Calculated properties

When Se on Si's site near the interface of pseudomorphic Si0.75Ge0.25 on Si(001) (2.0 Å into the Si from interface 1, at a site bonded to 4 Si) is calculated with HSE06 hybrid DFT (remark: one site in one model; this method missed its lab check), the E_T,vert(+2→+1) − E_V(Si₀.₇₅Ge₀.₂₅) is 0.31 eV, the energy gained by relaxing the defect in charge state +1 from the geometry of charge state +2 is 0.03 eV, the E_T,vert(+1→+2) − E_V(Si₀.₇₅Ge₀.₂₅) is 0.25 eV, the energy gained by relaxing the defect in charge state +2 from the geometry of charge state +1 is 0.03 eV and the mass-weighted atomic displacement on charge capture or emission, ΔQ (+2/+1) is 0.6 amu^½ Å.

We ran HSE06 hybrid DFT on a Si vacancy near the interface of nitrided SiO2 on Si0.75Ge0.25(110) strained to Si (2.7 Å into the Si0.75Ge0.25 from interface 1, at a site bonded to 2 Ge + 2 Si) (remark: one site in one model; a nearby site is lower; a lower state of another sort isn't counted; the defect moves or rebonds away from this site; includes a wider rearrangement of the stack; its rebonding leaves an atom further out short of a bond; not converged with the cell's size; this method missed its lab check; includes rebonding) and found that its E_T,vert(+1→0) − E_V(Si₀.₇₅Ge₀.₂₅) is 0.67 eV, its energy gained by relaxing the defect in charge state 0 from the geometry of charge state +1 is 0.57 eV and its mass-weighted atomic displacement on charge capture or emission, ΔQ (+1/0) is 4.4 amu^½ Å.